Simulation summary

With binary-encounter-Bethe (BEB) theory on Hartree-Fock orbitals with an ωB97M-V threshold, we obtain for gaseous BF3(OH2) (name: aquatrifluoroboron) (remark: not checked against measurements; its ionization threshold is unsure) a total electron impact ionisation cross-section at 15 eV of 0.0305 Å².